First-principles data

| Crystal | Symmetry | Case | Theory | Result |
|---|---|---|---|---|
| Al2FeMn | I-4m2 | - | r2SCAN meta-GGA | lattice constant a 3.660 Å; lattice constant c 7.945 Å |
| TaBiBa2O6 | R-3 | Ni_Ta defect, 1/4 substitution | r2SCAN meta-GGA | lattice constant a 6.001 Å; lattice constant c 14.63 Å; mean distance from the doped site to its 6 nearest neighbours 1.995 Å; change in volume per atom -3.596 % |
| MgHf2Ga9 | P4/mmm | Ta substituting for Hf, 1 in 8 | r2SCAN meta-GGA | lattice constant a 4.037 Å; lattice constant c 12.52 Å; mean distance from the doped site to its 12 nearest neighbours 2.857 Å; change in volume per atom -0.366 % |
| TeSe5 | C2 | - | DFT (PBEsol) | lattice constant a 12.65 Å; lattice constant b 4.069 Å; lattice constant c 7.106 Å |
| Pt3Co7 | C2/m | - | DFT (PBEsol) | lattice constant a 13.08 Å; lattice constant b 3.643 Å; lattice constant c 5.134 Å; density 13.83 g/cm³; mean distance to the nearest neighbour 2.509 Å; β of the conventional cell 101.6 ° |
| TaNb4VC3 | P3m1 | Ge substituting for C (next to 3 Nb and 3 V), 1 in 12 | r2SCAN meta-GGA | lattice constant a 3.136 Å; lattice constant c 14.76 Å; change in volume per atom 3.129 % |
| Hf3ZrN2 | P-3m1 | W substituting for Zr, 1 in 6 | r2SCAN meta-GGA | lattice constant a 6.446 Å; lattice constant c 5.161 Å; mean distance from the doped site to its 3 nearest neighbours 2.235 Å; change in volume per atom -1.532 % |
| Al3Cu4Ag | Pmma | Au_Ag defect, 1/4 substitution | r2SCAN meta-GGA | lattice constant a 8.538 Å; lattice constant b 5.523 Å; lattice constant c 4.513 Å; mean distance from the doped site to its 12 nearest neighbours 2.699 Å; change in volume per atom 0.024 % |
| Ga5Pd | I4/mcm | Ni_Pd defect, 1/4 substitution | r2SCAN meta-GGA | lattice constant a 6.390 Å; lattice constant c 9.844 Å; mean distance from the doped site to its 10 nearest neighbours 2.573 Å; change in volume per atom -1.895 % |
| ZnHgCd2Te4 | Pmm2 | - | r2SCAN meta-GGA | lattice constant a 4.549 Å; lattice constant b 9.110 Å; lattice constant c 6.467 Å |
| Mo2WNbSe8 | Imm2 | - | r2SCAN+rVV10 | lattice constant a 3.347 Å; lattice constant b 25.95 Å; lattice constant c 5.796 Å |
| Ga6P4AsSb | Pm | S_As defect, 1/4 substitution | r2SCAN meta-GGA | lattice constant a 6.844 Å; lattice constant b 3.970 Å; lattice constant c 9.718 Å; mean distance from the doped site to its 4 nearest neighbours 2.454 Å; change in volume per atom 0.105 % |